Calculated properties

1. rhombohedral Nb-Co-Mo compound Nb3Co2Mo2 in R-3m, #166: PET-OMat-S (machine-learned potential) bulk modulus K 174 GPa
2. Mo2GaC in R-3m: PET-MAD-S 1.6 (machine-learned potential) bulk modulus K 164 GPa
3. tetragonal BaPbTe2 (barium lead telluride) in P4/mmm, #123: PET-OMAD-S (machine-learned potential) bulk modulus K 37 GPa
4. trigonal Ca2YS3 (calcium yttrium sulfide) in P-3m1, #164: MACE-MPA-0 (machine-learned potential) bulk modulus K 66 GPa
5. orthorhombic Co3NP in Cmcm, #63: r2SCAN bulk modulus K 266 GPa
6. rhombohedral Li2CaAg2P2 (lithium calcium silver phosphide) in R-3m, #166: PET-OMAD-S (machine-learned potential) bulk modulus K 60 GPa
7. orthorhombic Co-Pt-Cu-Al compound CoPtCuAl3 in Cmmm, #65: PET-OMat-S (machine-learned potential) bulk modulus K 153 GPa
8. rhombohedral Rb2GeSe2O8 in R-3m, #166: HSE06 bulk modulus K 42 GPa
9. tetragonal BaIrRhP2 (barium iridium rhodium phosphide) in I-4m2, #119: PET-OMat-S (machine-learned potential) bulk modulus K 87 GPa
10. CaIr2Sn7 in I4/mmm: r2SCAN bulk modulus K 82 GPa
11. monoclinic Cu2PbS3 (copper lead sulfide) in Cc, #9: PET-OMAD-S (machine-learned potential) bulk modulus K 66 GPa
12. Sc9Al3SO2 in P-3m1: PBEsol bulk modulus K 100 GPa
13. Li8Ga in I4/mmm: PET-OMat-S (machine-learned potential) (remark: doubtful: it relaxed to a cell whose proportions differ from the given one's by over 8%) bulk modulus K 18 GPa
14. Y3Pd2Hg4 in C2/m: PET-OMAD-S (machine-learned potential) bulk modulus K 81 GPa
15. tetragonal Zr2GeAs3 in P-4m2, #115: PET-MAD-S 1.6 (machine-learned potential) bulk modulus K 96 GPa
16. tetragonal Hf-Cr-Zn compound Hf2CrZn in P4/mmm, #123, fixed Ti2CrZn cell: PBEsol bulk modulus K 248 GPa